{"compound": "Zn2Ga2S5", "space_group": "#164", "method": "PBE+D3(BJ)", "E_f [eV per atom]": -0.64}
{"compound": "CoAl", "space_group": "R-3m", "system": "spins ferromagnetic", "method": "BLYP", "E_f [eV per atom]": -0.23, "measured": "CoAl (cubic, Pm-3m): formation enthalpy = -110.5 kJ/mol (298 K)"}
{"compound": "NbSiC2", "space_group": "#186", "method": "WC", "E_f [eV per atom]": 0.12}
{"compound": "W3VS6Se2", "space_group": "#156", "method": "DFT-r2SCAN", "remark": "doubtful: it includes the strain energy of another functional's geometry", "E_f [eV per atom]": -0.84}
{"compound": "TiWAl6", "space_group": "#123", "method": "DFT-PBEsol", "E_f [eV per atom]": -0.28}
{"compound": "Ga4B3P7", "space_group": "#8", "method": "DFT-PBE", "E_f [eV per atom]": -0.25}
{"compound": "WTaS2Se2", "space_group": "#187", "method": "DFT-r2SCAN", "remark": "doubtful: it includes the strain energy of another functional's geometry", "E_f [eV per atom]": -0.86}
{"compound": "LiAgIn2Se4", "space_group": "#82", "method": "r²SCAN+D3(BJ)", "E_f [eV per atom]": -0.78}